According to r2SCAN with HSE06 band edges, S(i) in BeCdS2 in #122 has an E(2+/1+) - E_VBM of 0.30 eV, an E_CBM - E(2+/1+) of 3.22 eV, an E(1+/0) - E_VBM of 0.74 eV, an E_CBM - E(1+/0) of 2.79 eV, an E(0/2-) - E_VBM of 3.18 eV and an E_CBM - E(0/2-) of 0.34 eV. At the r²SCAN level, a configurationally random alloy of La3Ir0.625Ta0.375O7 in #63 shows an alloy formation energy relative to the end members of 0.3 meV/atom, an Ω (regular solution model) of 0.014 eV per shared site, a crystallographic density D_x of 7.33 g cm⁻³ and a volume expansion relative to Vegard's rule of 0.4 %. According to HSE06, the (101) face of Ta2La2SrN6 in #139 (TaN termination above N, from the bulk band edges) has an electron affinity (EA) of 3.0 eV. At the HSE06 level, interstitial Pd in PdTiO4 in I41md shows an E(4+/3+) - E_VBM of 1.34 eV and an E_CBM - E(4+/3+) of 0.82 eV. According to r2SCAN+rVV10 with HSE06 band edges, I on Se's site in BiSiSe3 in R-3 (in the growth that favours it most) (remark: further charges may be stable) has a formation energy ΔE_f with the Fermi level at the center of the bandgap of 1.15 eV. According to r²SCAN, the (110) face of AlRhLi2 in #216 (AlRhLi2 termination above AlRhLi2) has a surface energy σ of 1.2 J/m^2. According to r²SCAN, the (10-1) face of Ba2P6O17 in #4 (O (out of BaO) termination above a half layer of O, a half layer of O, P, O, Ba (out of BaO) and O) has a surface energy σ of 0.7 J/m^2. According to r2SCAN with HSE06 band edges, Al(i) in beta-AlF3 (in the growth that favours it most) has a defect formation energy of the +3 charge state for E_F at the valence band edge of -13.11 eV, a defect formation energy of the +2 charge state for E_F at the valence band edge of -8.39 eV, a defect formation energy of the +1 charge state for E_F at the valence band edge of -4.13 eV, a defect formation energy of the 0 charge state for E_F at the valence band edge of 4.36 eV and a defect formation energy of the -1 charge state for E_F at the valence band edge of 14.73 eV.